Calculated properties

LDA predicts that a (0001)-oriented surface of trigonal hafnium indium nitride Hf6In2N (No. 164) (10.2 Å film) has a DOS within ~0.2 eV of EF of 1.320 states/eV per atom.